Computed values

When PtAg3Zn4 (P4/mmm) is calculated with r²SCAN, the theoretical band gap is 0.00 eV. We ran r²SCAN on BaAl11 (I41/amd, No. 141) and found that its resistivity times mean free path along worst axis is 14.0 ×10⁻¹⁶ Ω m². We ran r2SCAN+rVV10 on Tl3Sc2PuSe6 (C2/m, No. 12) and found that its electron mass (along a) is 6.9 m_e and its electron mass (along b) is 16 m_e. We ran r²SCAN on FeRu6Al5 (Immm, No. 71) and found that its states at the Fermi level per eV per atom of its element (Fe 3d) is 0.33, its states at the Fermi level per eV per atom of its element (Ru 4d) is 0.97 and its states at the Fermi level per eV per atom of its element (Al 3p) is 0.12. When NaPr4N2I7 (Pna21) is calculated with r2SCAN+rVV10, the mean Bader basin volume (Na) is 9.9 Å³, the mean Bader basin volume (Pr) is 21.4 Å³, the mean Bader basin volume (N) is 16.4 Å³ and the mean Bader basin volume (I) is 47.6 Å³. When Fe2CoSn3 (Cmmm, No. 65) is calculated with r²SCAN, the theoretical band gap with spin-orbit coupling is 0.00 eV. When Cs2K2B10O17 (C2/c, No. 15) is calculated with r²SCAN, the formation energy is -2.58 eV per atom. We ran r²SCAN on Co3Ni3Pt (P63/m, No. 176) and found that its site moments (Co) is 2.07 μB, its site moments (Ni) is 0.82 μB and its site moments (Pt) is 0.41 μB.